initially bare monoclinic ZrO2(-111), then modified (O replaced by 2 Br: 6.8 per nm²), recoil ejection of ZrBr3 from the surface, kick along the outward normal to the group ZrBr3 as a whole, which has 3 Zr-Br bonds to the surface and whose Zr lies 2.12 Å below the highest atom, 1.33 nm² cell at 0 K, one trajectory after a recoil of 2.348 eV, the departing fragment being the kicked atoms with any ligands that hung on them, less any that have broken away | r2SCAN molecular dynamics (remark: may be off, as the trajectory didn't conserve energy well) | upward displacement of the departing fragment at t = 545.03 fs 3.50 Å | upward displacement of the departing fragment at t = 701.02 fs 4.00 Å
rearranged form of amorphous Si3N4 with NH2 and NH, then modified (added HCl: 6.9 per nm²), recoil ejection of SiCl2 from the surface, kick along the outward normal to the group SiCl2 as a whole, which has 2 Si-N bonds to the surface and whose Si lies 4.09 Å below the highest atom, 1.16 nm² cell at 0 K, one trajectory after a recoil of 28.07 eV, the departing fragment being the kicked atoms with any ligands that hung on them, less any that have broken away | r2SCAN molecular dynamics (remark: a learned potential made the glass) | upward displacement of the departing fragment at t = 61.04 fs 3.55 Å | upward displacement of the departing fragment at t = 71.54 fs 4.03 Å | upward displacement of the departing fragment at t = 83.54 fs 4.54 Å | upward displacement of the departing fragment at t = 104.54 fs 5.05 Å | upward displacement of the departing fragment at t = 118.04 fs 5.52 Å
aminated monoclinic HfO2(001), with 3.8 bridging NH2 and 3.8 bridging OH per nm², then modified (added HCl: 5.7 per nm²), recoil ejection of Cl from the surface, kick along the outward normal to the Cl atom, which has no covalent bonds to the surface and lies 0.08 Å below the highest atom, 1.06 nm² cell at 0 K, one trajectory after a recoil of 1.248 eV, the departing fragment being the kicked atoms with any ligands that hung on them, less any that have broken away | r2SCAN molecular dynamics (remark: may be off, as the trajectory didn't conserve energy well) | upward displacement of the departing fragment at t = 221.8 fs 3.51 Å